First-principles data

SrTiO3 (P4mm) by PBE (remark: doubtful: it includes the strain energy of another functional's geometry) -> formation energy -3.13 eV per atom [measured: SrTiO3 (Pm-3m): formation enthalpy = -400.9 kcal/mol (298 K)]